hexagonal lanthanum sesquioxide, Si_La–V_O center, charge +1, on the O site with 4 La at 2.37 to 2.45 Å, atom: Si with 3 O at 1.71 to 1.74 Å, part of the defect / HSE06 ΔSCF on r2SCAN geometries (remark: such values missed their lab check; the frozen core may make Si's shifts 10 to 20% too large) / Si 2p BE shift referenced to the silicon-on-lanthanum defect with charge +1 -1.23 eV
atomistic model 3 of SiO2 on the basal planes of 4H-SiC, Si atom (bonded to 4 C at 1.87 to 1.90 Å; 5.8 Å from the defect's centre; 6.4 Å into the 4H-SiC from the interface at the C face (000-1) of 4H-SiC) at interstitial H (charge +1; 4.5 Å into the 4H-SiC from the interface at the Si face (0001) of 4H-SiC) in a stack / HSE06 ΔSCF (remark: atoms' shifts narrowly missed their lab check; one small model of the interface; the frozen core made Si's shifts 12% too large in test molecules) / Si 2p binding energy shift with respect to the average in the interior of defect-free 4H-SiC 0.26 eV
SiO2 on (111)-oriented Si, Si atom (bonded to 3 Si at 2.35 to 2.36 Å; 0.0 Å from the defect's centre; 0.7 Å into the Si from the interface) at a Si dangling bond (backed by three Si, a centre of the Pb family) (charge -1; 0.7 Å into the Si from the interface) in a stack / HSE06 ΔSCF (remark: atoms' shifts narrowly missed their lab check; one small model of the interface; the frozen core made Si's shifts 12% too large in test molecules) / ΔBE(Si 2p) vs. the interior mean of defect-free Si -1.58 eV
HfSiO4 on (001)-oriented Si, Si atom (bonded to 3 O at 1.60 to 1.65 Å and 1 Si at 2.39 Å; 1.3 Å from the defect's centre; 6.2 Å into the amorphous HfSiO4 from the interface) at an O vacancy (charge 0; 5.7 Å into the amorphous HfSiO4 from the interface) in a stack / HSE06 ΔSCF (remark: atoms' shifts narrowly missed their lab check; one small model of the interface; the frozen core made Si's shifts 12% too large in test molecules) / Si 2p chemical shift relative to the same atom in the absence of the defect -0.53 eV
monoclinic hafnium(IV) oxide [P21/c], Si_Hf–Zr_Hf center, charge 0, atom: Si with 4 O at 1.64 to 1.73 Å, part of the defect / PBEsol ΔSCF on r2SCAN geometries (remark: such values missed their lab check; the frozen core may make Si's shifts 10 to 20% too large) / Si 2p BE shift referenced to the silicon-on-hafnium defect with charge 0 -0.03 eV
Si2N2O on Si(001), Si atom (bonded to 3 N at 1.67 to 1.74 Å and 1 O at 1.87 Å; 1.9 Å from the defect's centre; 2.1 Å into the amorphous Si2N2O from the interface) at an N vacancy (charge +1; 2.7 Å into the amorphous Si2N2O from the interface) in a stack / PBEsol ΔSCF on HSE06 geometries (remark: atoms' shifts narrowly missed their lab check; one small model of the interface; atoms move off their sites; the frozen core made Si's shifts 12% too large in test molecules) / Si 2p chemical shift relative to the same atom in the absence of the defect 1.14 eV / initial-state term of ΔE_B(Si 2p) relative to the same atom in the defect-free model 1.27 eV / Si 2p chemical shift due to final-state effects, relative to the same atom in the defect-free system -0.13 eV
Si4O5N2 on (001)-oriented Si, Si atom (bonded to 1 H at 1.48 Å, 1 N at 1.71 Å and 2 Si at 2.32 to 2.33 Å; bonded to the added H; 1.3 Å into the Si from the interface) at interstitial H (charge +1; 0.1 Å into the Si from the interface) in a stack / PBEsol ΔSCF on HSE06 geometries (remark: atoms' shifts narrowly missed their lab check; one small model of the interface; includes a wider rearrangement of the stack; atoms move off their sites; the frozen core made Si's shifts 12% too large in test molecules) / Si 2p chemical shift relative to the same atom in the absence of the defect -0.61 eV / initial-state term of ΔE_B(Si 2p) relative to the same atom in the defect-free model -0.59 eV / Si 2p chemical shift due to final-state effects, relative to the same atom in the defect-free system -0.02 eV
m-HfO2(001)/a-SiO2 heterostructure, Si atom (bonded to 3 O at 1.62 to 1.64 Å and 1 Si at 2.42 Å; 1.4 Å from the defect's centre; 6.1 Å into the amorphous SiO2 from the interface) at an O vacancy (charge 0; 6.2 Å into the amorphous SiO2 from the interface) in a stack / PBEsol ΔSCF on HSE06 geometries (remark: atoms' shifts narrowly missed their lab check; one small model of the interface; the frozen core made Si's shifts 12% too large in test molecules) / Si 2p chemical shift from the average binding energy in the bulk-like region of the amorphous SiO2 in the absence of the defect -0.75 eV / initial-state part of ΔE_B(Si 2p) w.r.t. the mean E_B of interior sites in amorphous SiO2 with the defect absent -0.25 eV / Si 2p final-state shift, referenced to the mean peak position in the interior of the pristine amorphous SiO2 -0.50 eV
a-SiO2-coated a-InGaZnO4 (model structure 2), Si atom (bonded to 4 O at 1.60 to 1.64 Å; 3.4 Å from the defect's centre; 1.2 Å into the amorphous SiO2 from the interface) at an O vacancy (charge 0; 2.9 Å into the amorphous SiO2 from the interface) in a stack / PBEsol ΔSCF on HSE06 geometries (remark: atoms' shifts narrowly missed their lab check; one small model of the interface; includes a wider rearrangement of the stack; atoms move off their sites; the carrier is trapped on other atoms nearby; the frozen core made Si's shifts 12% too large in test molecules) / Si 2p chemical shift from the average binding energy in the bulk-like region of the amorphous SiO2 in the absence of the defect -0.46 eV / initial-state part of ΔE_B(Si 2p) w.r.t. the mean E_B of interior sites in amorphous SiO2 with the defect absent -0.16 eV / Si 2p final-state shift, referenced to the mean peak position in the interior of the pristine amorphous SiO2 -0.30 eV
sandwich of non-crystalline SiO2 between TiN(001) slabs (oxygen content raised by 1.7 atoms per nm²), Si atom (bonded to 2 O at 1.66 to 1.75 Å, 1 N at 1.90 Å and 1 Ti at 2.57 Å; 3.4 Å from the defect's centre; 2.0 Å into the amorphous SiO2 from the electrode's outer plane) at F on O's site (2.0 Å into the amorphous SiO2 from the electrode's outer plane) in a stack / LAK ΔSCF on r2SCAN geometries (remark: atoms' shifts narrowly missed their lab check; one small model of the interface; the frozen core made Si's shifts 12% too large in test molecules) / Si 2p chemical shift relative to the same atom in the absence of the defect -1.76 eV
pseudomorphic Si0.5Ge0.5 on Si(001), Si atom (bonded to 3 Si at 2.34 to 2.35 Å and 1 Ge at 2.38 Å; 4.6 Å from the defect's centre; 7.7 Å into the Si0.5Ge0.5 from the other interface) at interstitial H (charge -1; 7.9 Å into the Si0.5Ge0.5 from the interface) in a stack / HSE06 ΔSCF (remark: atoms' shifts narrowly missed their lab check; one small model of the interface; the frozen core made Si's shifts 12% too large in test molecules) / Si 2p BE shift (reference: mean line position inside defect-free Si0.5Ge0.5) -0.28 eV
GaN with SiO2 films on its polar faces, Si atom (bonded to 3 O at 1.63 to 1.64 Å and 1 Si at 2.37 Å; 1.4 Å from the defect's centre; 2.6 Å into the amorphous SiO2 from the interface at the Ga face (0001) of GaN) at an O vacancy (charge 0; 2.5 Å into the amorphous SiO2 from the interface at the Ga face (0001) of GaN) in a stack / PBEsol ΔSCF on HSE06 geometries (remark: atoms' shifts narrowly missed their lab check; one small model of the interface; the frozen core made Si's shifts 12% too large in test molecules) / Si 2p chemical shift from the average binding energy in the bulk-like region of the amorphous SiO2 in the absence of the defect -1.12 eV / initial-state part of ΔE_B(Si 2p) w.r.t. the mean E_B of interior sites in amorphous SiO2 with the defect absent -0.49 eV / Si 2p final-state shift, referenced to the mean peak position in the interior of the pristine amorphous SiO2 -0.63 eV
Al0.25Ga0.75N with Si3N4 films on its polar faces, Si atom (bonded to 3 N at 1.77 to 1.86 Å; 0.0 Å from the defect's centre; 5.2 Å into the amorphous Si3N4 from the interface at the N face (000-1) of Al0.25Ga0.75N) at a Si dangling bond (backed by three N) (charge -1; 5.2 Å into the amorphous Si3N4 from the interface at the N face (000-1) of Al0.25Ga0.75N) in a stack / PBEsol ΔSCF on HSE06 geometries (remark: atoms' shifts narrowly missed their lab check; one small model of the interface; the frozen core made Si's shifts 12% too large in test molecules) / Si 2p chemical shift relative to the same atom in the absence of the defect -1.63 eV / initial-state term of ΔE_B(Si 2p) relative to the same atom in the defect-free model -1.24 eV / Si 2p chemical shift due to final-state effects, relative to the same atom in the defect-free system -0.39 eV
HfO2/SiO2/Si0.75Ge0.25(001) (channel strained to Si), Si atom (bonded to 3 Si at 2.35 to 2.41 Å; 2.2 Å from the defect's centre; 7.3 Å into the Si0.75Ge0.25 from the Si0.75Ge0.25/SiO2 interface at the channel's lower face) at a Si vacancy (charge -1; spin moment 1 μB; 7.3 Å into the Si0.75Ge0.25 from the Si0.75Ge0.25/SiO2 interface at the channel's upper face) in a stack / HSE06 ΔSCF (remark: atoms' shifts narrowly missed their lab check; one small model of the interface; the alloy is an ordered stand-in; the mean of any spin-split line; includes a move of the unpaired electrons, which photoemission may not show; the frozen core made Si's shifts 12% too large in test molecules) / Si 2p chemical shift relative to the same atom in the absence of the defect -0.90 eV
HfO2 on Si(001), Si atom (bonded to 2 O at 1.61 to 1.76 Å and 2 Si at 2.33 to 2.35 Å; 2.4 Å from the defect's centre; 0.5 Å into the Si from the interface) at an O vacancy with added H (charge +3; 0.5 Å into the amorphous HfO2 from the interface) in a stack / HSE06 ΔSCF (remark: atoms' shifts narrowly missed their lab check; one small model of the interface; includes a wider rearrangement of the stack; atoms move off their sites; the passivant doesn't stay bonded at the defect; the frozen core made Si's shifts 12% too large in test molecules) / Si 2p chemical shift relative to the same atom in the absence of the defect 0.26 eV
SiO2 on Si3N4, Si atom (bonded to 3 N at 1.76 to 1.78 Å; 1.8 Å from the defect's centre; 6.5 Å into the amorphous Si3N4 from the interface) at an N vacancy (charge -3; 6.2 Å into the amorphous Si3N4 from the interface) in a stack / r2SCAN ΔSCF on HSE06 geometries (remark: atoms' shifts narrowly missed their lab check; one small model of the interface; not converged with the cell's size; the frozen core made Si's shifts 12% too large in test molecules) / Si 2p chemical shift from the average binding energy in the bulk-like region of the amorphous Si3N4 in the absence of the defect -2.79 eV
Mo(110)–amorphous SiO2–Mo(110) junction with O added at an areal density of 1.8 nm⁻², Si atom (bonded to 3 O at 1.65 to 1.71 Å and 1 C at 1.84 Å; bonded to the added C; 3.0 Å into the amorphous SiO2 from the electrode's outer plane) at C on O's site (1.4 Å outside the electrode's outer plane) in a stack / r2SCAN ΔSCF (remark: atoms' shifts narrowly missed their lab check; one small model of the interface; the stack has a lower, rebuilt form; the shift's zero is unsure by a few tenths of an eV; the frozen core made Si's shifts 12% too large in test molecules) / ΔE_B(Si 2p) relative to the mean E_B 3 to 5.5 Å from the metal in amorphous SiO2 without the defect -1.70 eV
amorphous SiO2 MIM capacitor with Pt(111) electrodes, Si atom (bonded to 2 O at 1.62 to 1.63 Å and 2 Pt at 2.29 to 2.33 Å; 2.1 Å into the amorphous SiO2 from the electrode's outer plane) in a stack / PBEsol ΔSCF on r2SCAN geometries (remark: atoms' shifts narrowly missed their lab check; one small model of the interface; the stack has a lower, rebuilt form; the shift's zero is unsure by a few tenths of an eV; the frozen core made Si's shifts 12% too large in test molecules) / Si 2p BE shift (reference: mean peak position in amorphous SiO2, 3–5.5 Å from the metal) -1.48 eV / initial-state part of the Si 2p XPS chemical shift, measured from the mean peak position 3–5.5 Å away from the metal in the amorphous SiO2 -0.02 eV / core-hole screening contribution to the Si 2p shift with respect to the average line in the amorphous SiO2 between 3 and 5.5 Å from the metal -1.46 eV
GaN with Si3N4 films on its polar faces, Si atom (bonded to 3 N at 1.71 to 1.79 Å; 1.6 Å from the defect's centre; 4.4 Å into the amorphous Si3N4 from the interface at the Ga face (0001) of GaN) at an N vacancy (charge +1; 3.4 Å into the amorphous Si3N4 from the interface at the Ga face (0001) of GaN) in a stack / HSE06 ΔSCF (remark: atoms' shifts narrowly missed their lab check; one small model of the interface; the frozen core made Si's shifts 12% too large in test molecules) / Si 2p chemical shift from the average binding energy in the bulk-like region of the amorphous Si3N4 in the absence of the defect 0.16 eV
cubic yttrium sesquioxide [Ia-3], Si_Y–Zr_Y center, charge 0, on the Y site with 6 O at 2.25 to 2.33 Å, atom: Si with 3 O at 1.70 to 1.71 Å and 3 Y at 2.91 to 3.02 Å, part of the defect / r2SCAN ΔSCF (remark: such values missed their lab check; the frozen core may make Si's shifts 10 to 20% too large) / Si 2p BE shift referenced to the silicon-on-yttrium defect with charge +1 -1.71 eV / initial-state Si 2p binding-energy shift with respect to the Si_Y defect with charge +1 -1.21 eV / final-state contribution to the Si 2p core-level shift relative to Si on the Y site in charge state +1 -0.50 eV
4H-carborundum, Rh_Si center, 4H polytype, charge +1, on the Si site with 4 C at 1.89 to 1.90 Å, atom: Si with 4 C at 1.88 to 1.90 Å, 3.1 Å from the defect / PBEsol ΔSCF on r2SCAN geometries (remark: such values missed their lab check; the frozen core may make Si's shifts 10 to 20% too large) / ΔE_B(Si 2p) relative to the same site in the perfect lattice 0.33 eV / Si 2p binding energy minus its site-averaged value in the defect-free lattice 0.35 eV
pseudomorphic Si/Si0.75Ge0.25(001), Si atom (bonded to 4 Si at 2.36 to 2.37 Å; 2.9 Å from the defect's centre; 2.0 Å into the Si from the interface) at interstitial H (charge -1; 1.9 Å into the Si from the interface) in a stack / PBEsol ΔSCF on HSE06 geometries (remark: atoms' shifts narrowly missed their lab check; one small model of the interface; the frozen core made Si's shifts 12% too large in test molecules; includes this model's interface dipole) / Si 2p BE shift (reference: mean line position inside defect-free Si0.75Ge0.25) -0.24 eV / Si 2p ΔBE (initial-state part, ref. mean BE inside Si0.75Ge0.25 without the defect) -0.26 eV / final-state shift ΔE_fin(Si 2p) relative to the defect-free Si0.75Ge0.25 interior mean 0.02 eV
SiO2 on (001)-oriented Si0.75Ge0.25 strained to match the silicon lattice, Si atom (bonded to 3 Si at 2.33 to 2.34 Å and 1 Ge at 2.39 Å; 2.9 Å from the defect's centre; 7.8 Å into the Si0.75Ge0.25 from the interface) at interstitial H (charge +1; 8.1 Å into the Si0.75Ge0.25 from the interface) in a stack / PBEsol ΔSCF on HSE06 geometries (remark: atoms' shifts narrowly missed their lab check; one small model of the interface; the alloy is an ordered stand-in; the frozen core made Si's shifts 12% too large in test molecules) / Si 2p chemical shift relative to the same atom in the absence of the defect 0.29 eV / initial-state term of ΔE_B(Si 2p) relative to the same atom in the defect-free model 0.30 eV / Si 2p chemical shift due to final-state effects, relative to the same atom in the defect-free system -0.01 eV
Al2O3 on Si(001), Si atom (bonded to 4 Si at 2.35 to 2.37 Å; 5.6 Å from the defect's centre; 8.6 Å into the Si from the other interface) at interstitial H (charge -1; 7.4 Å into the Si from the interface) in a stack / PBEsol ΔSCF on HSE06 geometries (remark: atoms' shifts narrowly missed their lab check; one small model of the interface; the frozen core made Si's shifts 12% too large in test molecules) / ΔBE(Si 2p) vs. the interior mean of defect-free Si -0.28 eV / Si 2p ΔBE (initial-state part, ref. mean BE inside the Si without the defect) -0.26 eV / total minus initial-state Si 2p binding energy shift, both relative to the interior average of the defect-free Si -0.02 eV
SiO2 on (001)-oriented Si0.5Ge0.5 strained to match the silicon lattice, Si atom (bonded to 3 O at 1.62 to 1.65 Å and 1 Si at 2.51 Å; 1.3 Å from the defect's centre; 5.3 Å into the amorphous SiO2 from the interface) at an O vacancy (charge 0; 4.5 Å into the amorphous SiO2 from the interface) in a stack / HSE06 ΔSCF (remark: atoms' shifts narrowly missed their lab check; one small model of the interface; the alloy is an ordered stand-in; the frozen core made Si's shifts 12% too large in test molecules) / Si 2p chemical shift relative to the same atom in the absence of the defect -0.59 eV
(001) silicon with Al2O3 over an interlayer of SiO2, Si atom (bonded to 3 Si at 2.40 to 2.46 Å; 0.0 Å from the defect's centre; 0.2 Å into the Si from the Si/SiO2 interface at the channel's upper face) at a Si dangling bond (backed by three Si) (charge -1; 0.2 Å into the Si from the Si/SiO2 interface at the channel's upper face) in a stack / PBEsol ΔSCF on HSE06 geometries (remark: atoms' shifts narrowly missed their lab check; one small model of the interface; the frozen core made Si's shifts 12% too large in test molecules) / ΔBE(Si 2p) vs. the interior mean of defect-free Si -1.05 eV / Si 2p ΔBE (initial-state part, ref. mean BE inside the Si without the defect) -1.01 eV / total minus initial-state Si 2p binding energy shift, both relative to the interior average of the defect-free Si -0.04 eV